Compound; Symmetry; Case; Functional; Remark; Result; experiment
SrCuSeF; P4/nmm, tetragonal; biaxially strained by -1.5% in the (001) plane; PBEsol; -; "threshold energy for strong absorption (10 per micrometer) 2.655 eV; reflectance R at λ = 589 nm 24.60 %; n at 589 nm 2.943; extinction coefficient k at 589 nm 0.256; n at 193 nm 2.704; extinction coefficient k at 193 nm 2.082"; -
MgCdTe2; Amm2, orthorhombic; under uniaxial strain of +1% in the [010] direction; PBEsol; -; "threshold energy for strong absorption (10 per micrometer) 2.458 eV; reflectance R at λ = 589 nm 27.36 %; n at 589 nm 3.180; extinction coefficient k at 589 nm 0.198; n at 193 nm 1.136; extinction coefficient k at 193 nm 2.425"; -
CsMg3ZnPAs2; Pmm2, orthorhombic; biaxially strained by -0.5% in the (010) plane; GAM; -; "threshold energy for strong absorption (10 per micrometer) 2.250 eV; reflectance R at λ = 589 nm 32.28 %; n at 589 nm 3.596; extinction coefficient k at 589 nm 0.341; n at 193 nm 1.035; extinction coefficient k at 193 nm 1.921"; -
CoCl3; P-31m; -; AK13; -; "threshold energy for strong absorption (10 per micrometer) 1.969 eV; reflectance R at λ = 589 nm 23.69 %; n at 589 nm 2.733; extinction coefficient k at 589 nm 0.624; n at 193 nm 0.072; extinction coefficient k at 193 nm 0.435"; -
Zr2N2Te; Immm; +3% biaxial strain in the (001) plane; PBEsol; -; "threshold energy for strong absorption (10 per micrometer) 2.165 eV; reflectance R at λ = 589 nm 37.63 %; n at 589 nm 4.124; extinction coefficient k at 589 nm 0.440; n at 193 nm 2.008; extinction coefficient k at 193 nm 1.773"; -
MgHg2S3; Cc, monoclinic; -; r²SCAN0; -; "threshold energy for strong absorption (10 per micrometer) 2.772 eV; reflectance R at λ = 589 nm 18.25 %; n at 589 nm 2.492; extinction coefficient k at 589 nm 0.000; n at 193 nm 2.144; extinction coefficient k at 193 nm 1.096"; -
PbGe3Te4; Pm, monoclinic; -; r2SCAN; doubtful: the cells may differ in a second way, such as a distortion that only some of them made, so their differences needn't come from the stated change; "threshold energy for strong absorption (10 per micrometer) 1.130 eV; reflectance R at λ = 589 nm 56.09 %; n at 589 nm 5.152; extinction coefficient k at 589 nm 3.014; n at 193 nm 0.811; extinction coefficient k at 193 nm 1.921"; -
Rb3ReO4; Imm2; -1.2% uniaxial strain along [001]; PBEsol; -; "threshold energy for strong absorption (10 per micrometer) 2.899 eV; reflectance R at λ = 589 nm 12.51 %; n at 589 nm 2.063; extinction coefficient k at 589 nm 0.223; n at 193 nm 1.481; extinction coefficient k at 193 nm 0.518"; -
TlVBr6; F-43m; -; r2SCAN; -; "threshold energy for strong absorption (10 per micrometer) 1.004 eV; reflectance R at λ = 589 nm 6.533 %; extinction coefficient k at 589 nm 0.386; n at 193 nm 1.284; extinction coefficient k at 193 nm 0.660"; -
Sc2In2N3F3; C2; -; GW (G₀W₀@r²SCAN); -; "threshold energy for strong absorption (10 per micrometer) 3.712 eV; reflectance R at λ = 589 nm 15.04 %; n at 589 nm 2.267; extinction coefficient k at 589 nm 0.000; n at 193 nm 2.002; extinction coefficient k at 193 nm 1.342"; -
CaReF6; R-3, rhombohedral; -; HSE06; -; "threshold energy for strong absorption (10 per micrometer) 8.140 eV; reflectance R at λ = 589 nm 3.120 %; n at 589 nm 1.429; extinction coefficient k at 589 nm 0.000; n at 193 nm 1.546; extinction coefficient k at 193 nm 0.019"; -
Y2S3; Fddd; -; HSE06; -; "threshold energy for strong absorption (10 per micrometer) 3.561 eV; reflectance R at λ = 589 nm 17.78 %; n at 589 nm 2.458; extinction coefficient k at 589 nm 0.000; n at 193 nm 2.580; extinction coefficient k at 193 nm 1.323"; Y2S3 (P21/m): refractive index = 2.61 (at 589 nm, only one index listed)
AgRhGeS4; Imma, orthorhombic; -; r2SCAN; -; "threshold energy for strong absorption (10 per micrometer) 1.714 eV; reflectance R at λ = 589 nm 38.19 %; n at 589 nm 3.973; extinction coefficient k at 589 nm 0.990; n at 193 nm 2.092; extinction coefficient k at 193 nm 1.766"; -
FrNa2LiCu2P2; C2/m, monoclinic; at 1 GPa; PBEsol; -; "threshold energy for strong absorption (10 per micrometer) 1.362 eV; reflectance R at λ = 589 nm 34.27 %; n at 589 nm 3.315; extinction coefficient k at 589 nm 1.246; n at 193 nm 1.272; extinction coefficient k at 193 nm 1.317"; -
ZnSiP2; Pna21, orthorhombic; under uniaxial strain of -0.75% in the [100] direction; r²SCANh; -; "threshold energy for strong absorption (10 per micrometer) 3.471 eV; reflectance R at λ = 589 nm 27.52 %; n at 589 nm 3.207; extinction coefficient k at 589 nm 0.000; n at 193 nm 2.185; extinction coefficient k at 193 nm 2.809"; unstrained ZnSiP2 (I-42d): refractive index = 3.06 (at 900 nm, in the basal plane, 300 K)
MgSnS2; P4/nmm, tetragonal; using the MgSnSe2 cell parameters; N12-SX; doubtful; "threshold energy for strong absorption (10 per micrometer) 2.107 eV; extinction coefficient k at 589 nm 0.457"; -
O; P42/mnm, tetragonal; at 6 GPa; sX-LDA; doubtful: the result may have an error that comes from the set-up or the analysis; "threshold energy for strong absorption (10 per micrometer) 9.197 eV; reflectance R at λ = 589 nm 3.194 %; n at 589 nm 1.435; n at 193 nm 1.521"; O2 (solid) at ambient pressure: refractive index = 1.25 (4 K)
La2CdO4; Cmce, orthorhombic; -; r2SCAN; -; "threshold energy for strong absorption (10 per micrometer) 4.544 eV; reflectance R at λ = 589 nm 13.71 %; n at 589 nm 2.176; extinction coefficient k at 589 nm 0.000; n at 193 nm 2.318; extinction coefficient k at 193 nm 1.322"; -
Rb2Ag2SnSe4; C222, orthorhombic; -; revTPSS; -; "threshold energy for strong absorption (10 per micrometer) 2.710 eV; reflectance R at λ = 589 nm 20.73 %; n at 589 nm 2.627; extinction coefficient k at 589 nm 0.318; n at 193 nm 1.901; extinction coefficient k at 193 nm 1.806"; -
Cu2B2S3Se; Pc; +3% uniaxial strain along [100]; HSE06; -; "threshold energy for strong absorption (10 per micrometer) 3.691 eV; reflectance R at λ = 589 nm 23.42 %; n at 589 nm 2.876; extinction coefficient k at 589 nm 0.000; n at 193 nm 2.064; extinction coefficient k at 193 nm 1.472"; -
BTe; Fmm2; -; r²SCAN+rVV10; -; "threshold energy for strong absorption (10 per micrometer) 3.127 eV; reflectance R at λ = 589 nm 27.69 %; n at 589 nm 3.221; extinction coefficient k at 589 nm 0.000; n at 193 nm 1.841; extinction coefficient k at 193 nm 2.690"; -
GaNbF8; Amm2; on the lattice of InNbF8; r²SCAN+D3(BJ); -; "threshold energy for strong absorption (10 per micrometer) 5.334 eV; reflectance R at λ = 589 nm 6.376 %; n at 589 nm 1.676; extinction coefficient k at 589 nm 0.000; n at 193 nm 2.142; extinction coefficient k at 193 nm 0.353"; -
Ru2As3P; Pm; -; PBEsol; -; "threshold energy for strong absorption (10 per micrometer) 1.241 eV; reflectance R at λ = 589 nm 47.13 %; n at 589 nm 4.979; extinction coefficient k at 589 nm 1.386; n at 193 nm 1.339; extinction coefficient k at 193 nm 2.884"; -
Ge; P43212; +3% biaxial strain in the (100) plane; HSE06; doubtful: the k-mesh, or the interpolation on it, may be too coarse; threshold energy for strong absorption (10 per micrometer) 1.578 eV; -